Calculated properties

1. (101̄0) Mo₂CoNi₂Si₄ surface in P3̄m1, 13.0 Å thick film: HSE06 (remark: doubtful: it includes the strain energy of another functional's geometry) surface energy 1.85 J/m2
2. (100) RbKBi₂O₄ surface in C2, 9.8 Å thick film: HSE06 surface energy 0.39 J/m2
3. Fe2PtNi in I4/mmm, (100) surface, 3.6 Å film: PBEsol+SOC (remark: doubtful: it includes the strain energy of another functional's geometry) surface energy 2.57 J/m2
4. (112̄0) NaScS₂ surface in R3̄m, 5.6 Å thick film: r2SCAN+rVV10 surface energy 1.09 J/m2